Computed values

Task: estimate the DFT-PBEsol result for CaCoFeGe2 (space group I-4m2) (same cell size and shape as CaIrFeGe2).
Answer: nearest-neighbor distance averaged over all atoms 2.508 Å and average nearest-neighbor distance at the 4-coordinate Co site 2.334 Å

Task: estimate the DFT-r2SCAN result for MgCd3SSe3 (space group P3m1) (under biaxial strain of -3% in the (0001) plane).
Answer: harmonic mean of the directional hole effective masses 0.373 m_0, ΔE vs. the undeformed cell 14.31 meV atom⁻¹ and mean in-plane stress σ∥ (positive = tensile) -2.728 GPa

Q: What does DFT-PBEsol give for Co2AgAl3 (space group P3m1)?
A: The density of states N(E) averaged over approximately EF ± 0.2 eV is 0.664 states/eV per atom, the spin polarization near EF is -47.06 %, the highest spin moment of any atom is 1.790 Bohr magnetons, the magnetocrystalline anisotropy per atom (positive favours an easy axis over an easy plane) is 0.049 meV atom⁻¹, the E_MCA/V (easy axis positive) is 0.562 MJ/m³ and the orbital moment m_orb of the most strongly magnetic element is 0.096 Bohr magnetons.

Task: estimate the DFT-PBEsol result for Mn5Ni (space group Amm2) (ε_[010] = +3%, uniaxial).
Answer: density of states N(E) averaged over approximately EF ± 0.2 eV 1.313 states/eV per atom, ΔE vs. the undeformed cell 9.010 meV atom⁻¹ and uniaxial stress (tension positive) 8.728 GPa